DFT results

| formula | space group | functional | theoretical energy band gap [eV] |
|---|---|---|---|
| Cs$_2$NaInBr$_4$ | P2/m, No. 10 | HSE06 | 3.61 |
| Mg$_2$CdO$_3$ | P4$_2$/mmc, No. 131 | HSE06 | 2.88 |